Simulation summary

When PbTe (Fm-3m) is measured, the bulk modulus is 38.9 GPa (6-coordinated). DFT (PBEsol) gives rock-salt PbTe (Fm-3m) a bulk elastic modulus of 45 GPa.
DFT (PBEsol) gives InBiTe (indium bismuth telluride) (P3m1) a volume of 30.7 Å3/atom.
SevenNet-l3i5 (machine-learned potential) gives ErAgOS (I-4m2) a lowest optical-branch frequency at the BZ center (negative for an imaginary mode) of -239.6 cm⁻¹.
GW (G0W0 from PBE) predicts that strontium hydride bromide (P4/nmm) (on the lattice of SrHI) has a calculated VBM–CBM gap of 5.75 eV.
DFT (r2SCAN) predicts that GeSc₂Se₂Te₂ (Imm2) (at 1 GPa) has a calculated smallest direct gap of 0.783 eV.
SevenNet-0 (machine-learned potential) gives ordered W₀.₅Mo₀.₅O₃ (P2₁) (remark: without LO-TO splitting) a highest-frequency Γ mode without LO–TO splitting of 963 cm⁻¹.
r2SCAN+rVV10 gives Ru3Cu (Pmm2) an average DOS within approximately ±0.2 eV of the Fermi level of 1.153 states/eV per atom and a mean Fermi velocity ⟨vF⟩ of 2.962 10⁵ m/s.
DFT (r2SCAN) predicts that CoAgGe₂ (cobalt silver germanide) (Pmn2₁) has an average DOS within approximately ±0.2 eV of the Fermi level of 0.508 states/eV per atom.
r2SCAN+rVV10 gives B₄In₂N₅P (P3m1) an average DOS within approximately ±0.4 eV of the Fermi level of 0.305 states/eV per atom.
HSE06@PBE predicts that CdSeSnTe (Pmn2₁) has a calculated VBM–CBM gap of 0.54 eV.
AM05 gives ordered Ta₀.₅Nb₀.₅N (Imm2) (+2% uniaxial strain along [001]) (remark: doubtful) an average DOS within approximately ±0.2 eV of the Fermi level of 0.072 states/eV per atom.
TPSS gives BaSrTiPbO6 (Pmm2) (remark: doubtful) a reciprocal of the direction-averaged inverse hole effective mass of 1.195 m0.